Simulation summary

When LiPtSb₃ [I4mm] (in the unit cell of PtZnSb₃) is calculated with r2SCAN+SOC, the density of states within about 0.2 eV of the Fermi level is 0.497 states/eV per atom.
We ran PBE+D3(BJ) on ReMo₂HfS₈ [P3m1] and found that its lattice constant a is 3.256 Å, its lattice constant c is 23.78 Å, its density is 6.184 g/cm³, its mean distance to the nearest neighbour is 2.433 Å, its shortest distance from S to its first shell of neighbours is 2.389 Å and its longest distance from S to its first shell of neighbours is 2.504 Å.
We ran SCAN on W₂HfN₃ [P2/m] and found that its density of states within about 0.4 eV of the Fermi level is 0.493 states/eV per atom.
We ran optB88-vdW on Cs2NaSbCl6 double perovskite [Fm-3m] and found that its electron effective mass is 0.58 electron masses.
We ran PBEsol on InTlSeTe [Ima2] (-2% (010) biaxial strain) (remark: doubtful: the gap is so narrow that the bands may be inverted) and found that its electron effective mass is 0.39 electron masses.
We ran PBE on SnGeSi [P3m1] (uniaxially strained by +1.2% along [0001]) and found that its density of states within about 0.2 eV of the Fermi level is 0.046 states/eV per atom, its energy relative to the unstrained cell is 1.272 meV/atom and its uniaxial stress, positive in tension is 1.325 GPa.
We ran PBE on SrPbZr2O6 [Pmm2] (at 5 GPa) and found that its calculated band gap is 3.39 eV.
We ran HSE06@PBE on ZnPb3O4 [P4mm] (-0.5% uniaxial strain along [100]) and found that its calculated band gap is 2.34 eV.
When K5AuCO [R3m] is calculated with PBE+D3(BJ), the density of states within about 0.2 eV of the Fermi level is 0.834 states/eV per atom.
We ran PBE on MgZnSn2O6 [R3] and found that its formation energy is -1.80 eV per atom.
When Se [P3121] (-1.2% biaxial strain in the (0001) plane) is calculated with PBE+D3(BJ), the strain normal to the (0001) plane is 0.665 %.
We ran r²SCAN on TaWMo2P4 [Amm2] and found that its lattice constant a is 3.253 Å, its lattice constant b is 6.438 Å, its lattice constant c is 11.29 Å, its density is 9.559 g/cm³, its mean distance to the nearest neighbour is 2.463 Å and its shortest distance from P to its first shell of neighbours is 2.458 Å.
We ran LDA on ZnCu₆Ge [P6̄m2] (remark: doubtful: it includes the strain energy of another functional's geometry) and found that its formation energy is -0.05 eV per atom.
We ran PBE on TiW2NbO8 [Pmmm] (+2% uniaxial strain along [010]) and found that its volume is 11.5 Å³ per atom.
When NbTiN₂ [P6̄m2] (+3% axial strain along [0001] at fixed cross-section) is calculated with LDA, the density of states within about 0.2 eV of the Fermi level is 0.442 states/eV per atom and the mean Fermi velocity is 3.604 10⁵ m/s.
We ran PET-OMAD-S (machine-learned potential) on CGeSi14 [P-42m] and found that its elastic constant C44 is 67.03 GPa, its Poisson's ratio (Hill average) is 0.257, its Vickers hardness (empirical estimate) is 8.453 GPa, its longitudinal speed of sound in a polycrystal is 8.019 km/s, its transverse speed of sound in a polycrystal is 4.589 km/s and its elastic Debye temperature is 572.3 K.